First-principles data

HSE06 gives Zn4Cd6SeSTe8 [P1, no. 1] (remark: doubtful: it includes the strain energy of another functional's geometry) a mixing enthalpy with respect to Cm Zn2Cd3SeTe4 and Cm Zn2Cd3STe4 of 0.129 meV per atom.